## tetragonal Ag₃Cu₂ in P4/mmm, point defect Zn_Ag (next to 12 Ag), 1 in 24
GGA-PBEsol results
remark: doubtful
substitution energy E_sub: -0.21 eV

## trigonal Ba₂NH in P-3m1, point defect C_N, 1 in 9
GGA-PBEsol results
substitution energy E_sub: 3.96 eV